DFT results

adlayer of cod on Al/Cu-terminated η2-CuAl(001) (axes b < c < a), 1.48 nm² cell, cod: 1,5-cyclooctadiene
functional: RPBE//rev-vdW-DF2
remark: not checked against measurements; at best metastable in rev-vdW-DF2; a forced packing, past saturation
ΔE_ads per adsorbate (mean, 4.7 nm^-2, negative = exothermic): 3.42 eV

C₂H₄-covered Ir(100), supercell area of 1.19 nm²
functional: r²SCAN+rVV10//rev-vdW-DF2
ΔE_ads per adsorbate (mean, 5.9 nm^-2, negative = exothermic): -1.65 eV
ΔE_ads per adsorbate (mean, 6.7 nm^-2, negative = exothermic): -1.57 eV

adlayer of dmbd on Al/Ru-terminated RuAl(110), 1.01 nm² cell, dmbd: 2,3-dimethylbutadiene
functional: optB88-vdW//rev-vdW-DF2
remark: not checked against measurements
ΔE_ads per adsorbate (mean, 1.0 nm^-2, negative = exothermic): -2.17 eV
ΔE_ads per adsorbate (mean, 2.0 nm^-2, negative = exothermic): -1.74 eV
ΔE_ads per adsorbate (mean, 3.0 nm^-2, negative = exothermic): -1.28 eV

adlayer of AlCl on aluminum-terminated ZrAl₃(110) with the D0₂₃ structure, supercell area of 1.47 nm²
functional: optB88-vdW//rev-vdW-DF2
remark: not checked against measurements
ΔE_ads per adsorbate (mean, 0.7 nm^-2, negative = exothermic): -1.75 eV
ΔE_ads per adsorbate (mean, 2.7 nm^-2, negative = exothermic): -1.97 eV
ΔE_ads per adsorbate (mean, 4.1 nm^-2, negative = exothermic): -1.95 eV
ΔE_ads per adsorbate (mean, 5.4 nm^-2, negative = exothermic): -1.96 eV
ΔE_ads per adsorbate (mean, 6.8 nm^-2, negative = exothermic): -1.92 eV
ΔE_ads per adsorbate (mean, 8.2 nm^-2, negative = exothermic): -1.87 eV

AlCl adlayer on Al-terminated NiAl(100), supercell area of 1.0 nm²
functional: RPBE//rev-vdW-DF2
remark: not checked against measurements
ΔE_ads per adsorbate (mean, 8.0 nm^-2, negative = exothermic): -1.71 eV
ΔE_ads per adsorbate (mean, 9.0 nm^-2, negative = exothermic): -1.61 eV
ΔE_ads per adsorbate (mean, 10.0 nm^-2, negative = exothermic): -1.41 eV

MoO₂-covered Mo(111), supercell area of 1.2 nm²
functional: optB88-vdW//rev-vdW-DF2
remark: not checked against measurements
ΔE_ads per adsorbate (mean, 0.8 nm^-2, negative = exothermic): -7.27 eV
ΔE_ads per adsorbate (mean, 2.5 nm^-2, negative = exothermic): -7.43 eV
ΔE_ads per adsorbate (mean, 3.3 nm^-2, negative = exothermic): -7.24 eV
ΔE_ads per adsorbate (mean, 5.0 nm^-2, negative = exothermic): -7.10 eV
ΔE_ads per adsorbate (mean, 5.8 nm^-2, negative = exothermic): -6.78 eV
ΔE_ads per adsorbate (mean, 6.7 nm^-2, negative = exothermic): -6.54 eV

adlayer of cod on Al/Cu-terminated θ-CuAl2(101), 1.88 nm² cell, cod: 1,5-cyclooctadiene
functional: optB88-vdW//rev-vdW-DF2
remark: not checked against measurements; lies above a mixture of thinner and denser layers in rev-vdW-DF2
ΔE_ads per adsorbate (mean, 1.1 nm^-2, negative = exothermic): -0.70 eV
ΔE_ads per adsorbate (mean, 2.7 nm^-2, negative = exothermic): -0.73 eV